First-principles data

* tetragonal Tl₃CoCl₅ [I4/mcm]: r2SCAN maximum local spin moment 2.532 μB
* trigonal Ag₂IrF₆ [P-31m]: HSE06 maximum local spin moment 0.761 μB
* tetragonal Sr₃CaFe₄O₁₂ [P4/mmm], neutral O vacancy defect (site 2 of 3), 40-atom supercell: HSE12s maximum local spin moment 4.037 μB
* NdB3O6 [C2/c], (010) surface, 8.0 Å film: PBEsol maximum local spin moment 3.025 μB
* cubic Y₂MnS₄ [Fd-3m]: HSE06 maximum local spin moment 4.465 μB
* MnAu4Ag [P4/mmm], (101) surface, 9.4 Å film: PBEsol (remark: not the ground state) maximum local spin moment 4.038 μB
* tetragonal MgMn₅O₈ [I-4m2]: PBEsol+SOC (remark: not the ground state) maximum local spin moment 4.309 μB, maximum absolute local orbital moment 0.006 μB
* rhombohedral Cd₃InGaO₆ [R3m], N on the O site (site 5 of 6), with 16.7% nitrogen: TPSS (remark: doubtful: differences from other cells or methods may come from unequal k-meshes, smearings or other settings) maximum local spin moment 0.606 μB
* tetragonal GdCuOSe(1 0 0) [P4/nmm], 5.8 Å thick film: HSE06 maximum local spin moment 6.931 μB
* beta-lithium orthotantalate, Re on the Ta site, substituted fraction x = 1/4: r2SCAN (remark: doubtful: differences from other cells or methods may come from unequal k-meshes, smearings or other settings) maximum local spin moment 1.004 μB
* tetragonal uranium(IV) silicate [I4₁/a]: PBEsol maximum local spin moment 1.667 μB
* monoclinic Pb₂FeBiO₆(0 1 0) [C2/m], 11.3 Å thick film: LDA (remark: not the ground state) maximum local spin moment 2.169 μB
* VS2N3Br2 [P-1], neutral S vacancy (site 1 of 2), 32-atom cell: HSE06+D3(BJ) (remark: doubtful: differences from other cells or methods may come from unequal k-meshes, smearings or other settings) maximum local spin moment 1.473 μB
* monoclinic CsKMgPb [P2₁/m], Li on the Mg site, substituted fraction x = 1/8: r2SCAN (remark: doubtful: the result may have an error that comes from the set-up or the analysis) maximum local spin moment 0.139 μB
* orthorhombic CoAsO₄(1 1 0) [Imma], 4.0 Å thick film: HSE06 maximum local spin moment 1.835 μB
* orthorhombic Rb₂Co₂NiS₄(1 1 0) [Fmmm], 4.9 Å thick film: PBEsol maximum local spin moment 1.643 μB